Computed values

## hexagonal BaSi$_3$ [No. 194]
r²SCAN results
imaginary part of the interband dielectric function at 0.5 eV: 13
imaginary part of the interband dielectric function at 0.75 eV: 8.6
imaginary part of the interband dielectric function at 1 eV: 7.7
imaginary part of the interband dielectric function at 1.25 eV: 7.3
imaginary part of the interband dielectric function at 1.5 eV: 6.2
imaginary part of the interband dielectric function at 2 eV: 8.8